{"compound": "InAlSc4Si4", "space_group": "P4/m, no. 83", "method": "SevenNet-l3i5 (machine-learned potential)", "transverse speed of sound in a polycrystal [km/s]": 3.189, "elastic Debye temperature [K]": 403.7}
{"compound": "Al4Sc4GaYN10", "space_group": "C2, no. 5", "method": "PET-MAD-S 1.6+D3(BJ) (machine-learned potential)", "transverse speed of sound in a polycrystal [km/s]": 5.676, "elastic Debye temperature [K]": 863.2}